According to r2SCAN ΔSCF on r2SCAN+rVV10 geometries, a Ti atom (in C9H24N3Ti; bonded to 3 N, and to O of the surface) of the adsorbed product of the step O-H* + Ti(NEtMe)4 → O-Ti(NEtMe)3* + HNEtMe on hydroxylated anatase TiO2(001), with 4.7 terminal OH per nm² (coverage 0.78 per nm²) (remark: its lab check passed, but had no case like this; the real surface's full reconstruction is left out; the product may have lower forms; less sure for a transition metal in a compound) has a Ti 2p3/2 BE shift from the substrate signal of -2.61 eV, an initial-state component of the Ti 2p3/2 binding energy shift with respect to the substrate line of -2.79 eV and a Ti 2p3/2 XPS shift due to final-state effects, measured from the substrate's own peak of 0.18 eV.
According to PBEsol ΔSCF on r2SCAN+rVV10 geometries, a Ti atom (in Cl2Ti; bonded to 2 Cl, and to 3 N of the surface) of the adsorbed product of the step N-TiCl3* + H → N-TiCl2* + HCl (earlier: TiCl4 binds at N-H and loses Cl as HCl) on (111) surface of TiN with a full NH overlayer where the next nitrogen layer would lie (coverage 1.08 per nm²) (remark: its lab check passed, but had no case like this; an idealized termination; the product may have lower forms; less sure for a transition metal in a compound) has a Ti 2p3/2 BE shift from the substrate signal of 0.50 eV.
According to RPBE ΔSCF on r2SCAN+rVV10 geometries, a Ti atom (bonded to 4 O) of intact adsorbed Ti(OiPr)4 on bare (0001)-oriented ruthenium surface (coverage 0.63 per nm²) (remark: not checked against measurements; less sure for a transition metal in a compound) has a core-level Ti 2p3/2 binding-energy shift (relative to Ti bonded to 4 O in gaseous Ti(OiPr)4, after adding the adsorbate-free surface's work function) of -1.31 eV.
At the PBEsol ΔSCF on r2SCAN+rVV10 geometries level, a Ti atom (in C6H18N3Ti; bonded to 3 N, and to As of the surface) of the adsorbed product of the step Ti(NMe2)4 → Ti(NMe2)3* + NMe2* on bare, unpassivated (110) GaAs (coverage 0.74 per nm²) (remark: not checked against measurements; the product may have lower forms; less sure, as electrons probably drifted into a level that the hole pulls down; less sure for a transition metal in a compound) shows a core-level Ti 2p3/2 binding-energy shift (relative to Ti bonded to 4 N in gaseous Ti(NMe2)4) of 0.09 eV.